{"formula": "RuFeS2", "sg": "P-4m2, #115", "xc": "r²SCAN+rVV10", "Fe 3d contribution to N(EF) in states per eV per Fe atom": 0.11, "Ru 4d contribution to N(EF) in states per eV per Ru atom": 0.12, "S 3p contribution to N(EF) in states per eV per S atom": 0.036}
{"formula": "Sn4IrRh3Sr2", "sg": "P-4m2, #115", "xc": "r2SCAN", "Sr 4d contribution to N(EF) in states per eV per Sr atom": 0.38, "Rh 4d contribution to N(EF) in states per eV per Rh atom": 0.51, "Ir 5d contribution to N(EF) in states per eV per Ir atom": 0.34, "Sn 5s contribution to N(EF) in states per eV per Sn atom": 0.043, "Sn 5p contribution to N(EF) in states per eV per Sn atom": 0.42}
{"formula": "Ru2HoSiC", "sg": "Cmcm, #63", "xc": "r2SCAN", "Ho 5d contribution to N(EF) in states per eV per Ho atom": 0.39, "Ru 4d contribution to N(EF) in states per eV per Ru atom": 0.66, "Si 3p contribution to N(EF) in states per eV per Si atom": 0.16, "C 2p contribution to N(EF) in states per eV per C atom": 0.14}
{"formula": "Zn2AuMg5", "sg": "I4/mcm, #140", "xc": "r2SCAN", "Au 5d contribution to N(EF) in states per eV per Au atom": 0.026, "Zn 3d contribution to N(EF) in states per eV per Zn atom": 0.003}